compound	symmetry	case	functional	result	experiment
CdSnP2 (cadmium tin phosphide)	I-42d	on the lattice of ZnSnP2	HSEsol	theoretical minimum direct band gap 1.752 eV	unstrained CdSnP2 (chalcopyrite, I-42d): band gap 1.17 eV (direct, lowest interband transition A)
rhombohedral perovskite lanthanum aluminate	-	+1% biaxial strain in the (0001) plane	DFT-LDA	electron effective mass 0.82 m_0	-